r²SCAN + transition-state theory with a kT/h prefactor gives an O vacancy near the interface of Al2O3 on In-terminated InP(001) (0.1 Å into the amorphous Al2O3 from interface 1, the upper cation-terminated (001) face of InP against Al2O3, total charge +2, reaction: H in the O vacancy + H on a nearby anion → the vacancy + H2) (remark: one path at one site in one model; the reactants have a lower arrangement; not checked against measurements) a log10 of the forward rate constant (s⁻¹) from the ZPE-corrected barrier at 125 °C of -15.3 and a log10 of the forward rate constant (s⁻¹) from the ZPE-corrected barrier at 400 °C of -3.5.
r²SCAN+rVV10 gives a ZrSe₂-supported SnSSe layer (S-Sn-Se upward) in AbC AcB registry (stacking listed bottom to top, anions in uppercase, layers strained to a common in-plane lattice constant) (remark: not checked against measurements) a spacing of the atomic planes bounding the van der Waals gap of 3.054 Å, a potential step ΔV (upper minus lower vacuum) of 320.3 mV, an interlayer shear frequency ωS in the rigid-layer model of 16.4 cm⁻¹, a layer-breathing phonon frequency with the layers treated as rigid of 30.6 cm⁻¹ and an interlayer electron transfer (bottom to top) of 0.47 ×10¹² cm⁻².
RPBE//rev-vdW-DF2 predicts that AlH₂(CH₃)(ads) on RuAl(110) with Al/Ru termination (remark: the same calculation in rev-vdW-DF2 missed its lab check; a bond is so stretched that an adsorbate may be little more than its pieces) has a chemisorption or physisorption energy (negative if bound) of -3.37 eV and a formation energy (reference species: Al(s), CH₄(g), H₂(g)) of -1.82 eV.
r²SCAN gives Ar bound to the Au vacancy in gold dialuminide in Fm3̄m, #225 (Ar at a site neighboring 8 Al) a net Bader charge of argon of -0.23 e and an argon atomic volume V from Bader partitioning of 21.9 Å3.
PBE0-D3(BJ)/SMD//B3LYP-D4 with no outer waters gives [NbO(H₂PO₄)(OH)₂(H₂O)₂](aq) + H₃PO₄(aq) = [NbO(H₂PO₄)₂(OH)(H₂O)₂](aq) + H₂O (ligand, in any protonation state: phosphate) (remark: not checked against measurements, and ωB97M-V/SMD's mean absolute error on binding constants is 9.3 log units) a logarithm of the equilibrium constant (log_10 K) at 25 °C of 6.9.
PBEsol gives the band of the scissor of CH2 bonded to two C (one mode per cell) at the reacting site after the step Si-H* + Ru(EtCp)(dmpd) → Si-Ru(EtCp)* + Hdmpd (dmpd = 2,4-dimethylpentadienyl) on Si(100)-(2×1), with one H on each dimer atom (1.2 nm² cell) (remark: not checked against measurements; the product may have lower forms; rough, from few k-points) an infrared intensity per cell, sum of the two in-plane polarizations of 6.1 km/mol.
HSE06 predicts that C on O's site in HfO2 in Pca21 (on the O site with 4 Hf neighbours at a mean 2.18 Å, net spin 0 μB at charge +6 and 1 μB at charge +5, in a metastable form at charge +6) (remark: it has rearranged away from the named sites; one charge is never the lowest (negative U); an unsure charge correction; a lower structure may be missing; such values missed their lab check) has a FWHM at 0 K of the luminescence from electron capture by a centre of charge +6 of 0.53 eV.
detailed balance with unit sticking on optB88-vdW//rev-vdW-DF2 predicts that cyclopentadiene adsorbed on Ir(100) (remark: the same calculation in rev-vdW-DF2 missed its lab check on binding energies) has a log10 k_des(200 °C) in s⁻¹ of -11.9, a log10 k_des(300 °C) in s⁻¹ of -6.6 and a log10 k_des(400 °C) in s⁻¹ of -2.9.
HSE06 gives interstitial-type O defect near the boundary of non-crystalline HfO₂ on non-crystalline InGaZn₄O₇ (site in a-InGaZn₄O₇ at 1.0 Å from interface no. 2, bound to 2 O in the +2 state and to 2 Hf plus 1 Zn in the -2 state) (remark: one site in one model; a metastable level; the glass itself may hold the carrier; the defect moves or rebonds away from this site; this method missed its lab check; includes rebonding) a Franck–Condon (vertical) transition level from charge +1 to 0, above Ev of a-InGaZn₄O₇ of 3.06 eV, a reorganisation energy released in charge state 0 after vertical charge transition from +1 of 2.42 eV and a configuration-coordinate difference ΔQ between the +1 and 0 charge states of 18.6 amu^½ Å.
HSE06-D3(BJ)//r²SCAN+rVV10 gives the reaction CH4(g) + H* → CH3* + H2(g) (exchange with a surface group; the two bonds swap partners) at a surface Si atom on 3C-SiC(001)-2×1:H (1.52 nm² supercell) (remark: not checked against measurements) a forward reaction barrier from the adsorbed state of 3.24 eV, a transition-state energy relative to the separated reactants of 3.10 eV, a ΔE‡_rev (adsorbed products) of 2.84 eV and an overall activation energy, largest rise from any state to a later one, with desorption included of 3.24 eV.
HSE06 gives Ge on Zr's site next to Hf on Zr's site in monoclinic ZrO2 in P21/c (charge -1, spin 1/2, about C1 symmetry, nucleus: O with 1 Ge at 1.84 Å, 1 Zr at 2.07 Å and 1 Hf at 2.15 Å, 1.84 Å from the atom with the most spin) (remark: this charge is never the stable one) an isotropic hyperfine interaction with the oxygen-17 nucleus of -49.1 MHz, an anisotropic part b of the ¹⁷O hyperfine interaction (A∥ = a_iso + 2b) of -13.3 MHz, an oxygen-17 quadrupole coupling constant (QCC) of -3.87 MHz, an EFG asymmetry (Vxx − Vyy)/Vzz of 0.40, a ∫(ρ↑ − ρ↓) dV over the atom's Voronoi cell of 0.077 electrons and a l = 0 projected spin population in the atom's PAW sphere of 0.006 electrons.
r²SCAN on HSE06 geometries predicts that Sr on Al's site in wurtzite AlN in P63mc (charge +1, spin 1, about Cs symmetry, nucleus: Sr with 5 N at 2.28 to 2.90 Å, part of the defect, 2.3 Å from the atom with the most spin) has a CQ(⁸⁷Sr) of -73.1 MHz and a ∫(ρ↑ − ρ↓) dV over the atom's Voronoi cell of 0.104 electrons.
r²SCAN ΔSCF on r²SCAN+rVV10 geometries gives an N atom (in NH; bonded to H, and to N of the surface; accepting an H bond from N) of reacted atomic N (turned into NH (with H from the slab, on N)) on β-Si₃N₄(0001) (6.0 NH₂/nm², 6.0 NH/nm²) (adsorbed at an areal density of 0.67/nm²) (remark: not checked against measurements; other products may be lower; less sure, as electrons probably drifted into a level that the hole pulls down; about the mean of a spin-split line) a ΔBE(N 1s) vs. gas-phase NH₃ (reference N bonded to 3 H) of -2.97 eV and a N 1s core-level shift minus its initial-state part, relative to N bonded to 3 H in gas-phase NH₃ of -3.06 eV.
B3LYP-D4/C-PCM with 12 explicit outer waters predicts that aqueous [Sn(C2O4)2(H2O)2] (octahedral, singlet, ligand bound by 4 carboxyl O; ligand, in any protonation state: oxalate) has a Sn–O(ligand carboxyl) bond distance (mean) of 2.087 Å, an average Sn–OH₂ bond length of 2.079 Å, a nHB donated to outer-shell waters of 4 and a hydrogen-bond number NHB (donor: outer waters, acceptor: solute) of 4.
DD-r²SCAN predicts that Re at the Mg position in magnesium monoxide in Fm3̄m, #225 (spin-polarized, total moment 1 μB at charge state 0 and 0 μB at charge state -1) has a configuration-coordinate difference ΔQ between the q = 0 and q = -1 equilibrium geometries of 1.15 amu^½ Å and a maximum displacement of any atom between the q = 0 and q = -1 geometries of 0.09 Å.
CCSD(T)//ωB97X-D3(BJ) gives the gas-phase dissociative electron attachment e⁻ + Ni(MeCp)(OH) → Ni(MeCp)⁻ + OH (remark: not checked against measurements; a ground state's spin is unsure) a 0 K thermochemical threshold energy of 3.43 eV.
ωB97M-V/SMD//B3LYP-D4 with 12 explicit outer waters predicts that [Co(C₆H₁₂NO₄)(H₂O)₂]⁺(aq) (octahedral, quartet, ligand bound by 2 alcohol OH, 1 amine N and 1 carboxyl O, protonated at coordinated alcohol O ×2; ligand, in any protonation state: bicinate) has an intrinsic atomic orbital charge summed over the explicit outer waters of 0.21 e.
TASK on r²SCAN+rVV10 geometries predicts that a ferroelectric Pca2_1 ZrO₂(001) film sandwiched between Zr(0001) electrodes under short-circuit conditions (single-domain film of 8 cation planes, atomically sharp contacts to hcp zirconium strained to match it, polarization with respect to the cubic fluorite phase) (remark: the same calculation in r2SCAN+rVV10 missed its lab check; the electrode is strained by up to 6.2%; an electrode reconstructed; includes any change in the interface's bonding) has a change in electron barrier height on polarisation reversal (pointing away from the electrode minus towards it) of 0.20 eV.
transition-state theory on r²SCAN+rVV10 with RPBE's prefactor gives a single Re adatom on Ni(111) (remark: this method missed its lab check on barriers; functionals disagree on its spin; only a scale, as the barrier is under 3 kT) a single-path hopping rate in the most favorable direction at 100 °C of 1.1e+11 s⁻¹, a single-path hopping rate in the most favorable direction at 250 °C of 2.5e+11 s⁻¹ and a single-path hopping rate in the most favorable direction at 400 °C of 3.9e+11 s⁻¹.
PBEsol on HSE06 geometries predicts that an O vacancy (charge 0; 6.2 Å into the amorphous SiO2 from the interface; nearest its centre are Si at 1.3 Å, Si at 1.4 Å and O at 2.2 Å) in a stack of monoclinic HfO₂(001) film on an amorphous SiO₂ substrate (remark: atoms' shifts narrowly missed their lab check; one small model of the interface) has a defect-induced initial-state O 1s binding-energy shift for one atom 2.6 Å from the defect center (lower-valued of 2 site types at that distance) of -0.16 eV, an initial-state O 1s core-electron binding energy shift (ΔCEBE) induced by the defect on one atom lying 2.6 Å from its centre, the higher in value of 2 classes at that radius of -0.10 eV, a defect-induced initial-state O 1s core-level shift for one atom 3.1 Å from the defect center of 0.00 eV, a defect-induced initial-state Si 2p binding-energy shift for one atom 3.2 Å from the defect center (lower-valued of 2 site types at that distance) of -0.13 eV, an initial-state Si 2p core-electron binding energy shift (ΔCEBE) induced by the defect on one atom lying 3.2 Å from its centre, the higher in value of 2 classes at that radius of -0.03 eV and a defect-induced initial-state Si 2p core-level shift for one atom 3.5 Å from the defect center of 0.00 eV.
rev-vdW-DF2 gives an ordered monolayer of the silanetriol C6H8O3Si (O-H* + R-Si(OH)3 → O-Si(OH)2R* + H2O, R = phenyl) on α-quartz SiO2(10-10) with 7.6 vicinal silanols per nm² (3.82 molecules per nm², 2 per cell) (remark: the silanes aren't cross-linked) an average number of molecule–surface bonds of 1 per molecule and an average Si–O bond length (molecule–surface) of 1.68 Å.
rev-vdW-DF2//r²SCAN+rVV10 predicts that the reaction Ti* + 4 CH3COOH(g) → Ti vacancy holding 4 H + Ti(CH3COO)4(g) at a top Ti atom (originally bonded to 5 O) on bare anatase TiO₂(101) (1.55 nm² supercell) (remark: r2SCAN+rVV10 missed its lab check on which materials etch; the last uptake includes an O atom's return to its site) has a total reaction energy per atom removed of -0.91 eV.
rev-vdW-DF2 with HSE06 band edges predicts that Nb at the Pb position in rock-salt lead monoselenide in Fm3̄m, #225 (chemical potentials referenced to the elemental phases) (remark: not checked against measurements) has a defect formation energy at mid-gap of 0.20 eV and a preferred defect charge q with the electron chemical potential at mid-gap of 3 e.
PBEsol ΔSCF on r²SCAN+rVV10 geometries predicts that a surface Cu atom (bonded to 8 Cu, and to C and Al of the adsorbate; 0.1 Å above the adsorbate-free surface's top heavy atom) beside the adsorbed product of the step AlMe* → Al* + Me* (earlier: AlMe3 monomer dissociates at its bond to Me, then the fragment gives Me to the face) on bare Cu(111) (coverage 1.14 per nm²) (remark: its lab check passed, but had no case like this; the product may have lower forms) has an EB(Cu 2p3/2) (EF = 0, calibrated to one experimental line) of 932.80 eV and a ΔEB(Cu 2p3/2) relative to the substrate line of -0.01 eV.